{"formula": "ScAgZn2", "sg": "F-43m", "xc": "HSE03", "density of states within about 0.2 eV of the Fermi level [states/eV per atom]": 0.347, "mean Fermi velocity [10⁵ m/s]": 6.845}
{"formula": "orthorhombic MoV₃", "sg": "Cmcm", "case": "(010) surface, 8.4 Å slab", "xc": "GGA-PBEsol", "density of states within about 0.2 eV of the Fermi level [states/eV per atom]": 1.280}
{"formula": "tetragonal CuAgMg₄", "sg": "I422", "xc": "GGA-PBEsol", "density of states within about 0.2 eV of the Fermi level [states/eV per atom]": 0.336}
{"formula": "hexagonal Mo₂CSi", "sg": "P6̄m2", "case": "(112̄0) surface, 8.9 Å slab", "xc": "r²SCAN", "density of states within about 0.2 eV of the Fermi level [states/eV per atom]": 0.488}
{"formula": "cubic WV₃", "sg": "Fm3̄m", "case": "(110) surface, 10.6 Å slab", "xc": "r²SCAN", "density of states within about 0.2 eV of the Fermi level [states/eV per atom]": 1.237}
{"formula": "TiNi3Zn2", "sg": "P-3m1", "case": "(10-10) surface, 7.1 Å film", "xc": "BEEF-vdW", "density of states within about 0.2 eV of the Fermi level [states/eV per atom]": 0.758}
{"formula": "tetragonal Cu₄Mo", "sg": "I4/mmm", "case": "(110) surface, 3.6 Å slab", "xc": "DFT-LDA", "density of states within about 0.2 eV of the Fermi level [states/eV per atom]": 0.399}
{"formula": "Ti3MoCu2", "sg": "P4/mmm", "xc": "HSE", "density of states within about 0.2 eV of the Fermi level [states/eV per atom]": 0.814}